With PBEsol ΔSCF on r²SCAN+rVV10 geometries, we obtain for a surface Cu atom (bonded to 9 Cu, and to Mo of the adsorbate; level with the adsorbate-free surface's top heavy atom; one of 2 alike) beside the adsorbed product of the step Mo(CO)6 → Mo(CO)5* + CO* on Cu(111) (clean surface) (coverage 1.14 per nm²) (remark: its lab check passed, but had no case like this; the product may have lower forms) a Cu 2p3/2 core-level binding energy relative to EF (calibrated against one experimental peak) of 932.73 eV and a Cu 2p3/2 relative binding energy (substrate line set to zero) of -0.08 eV.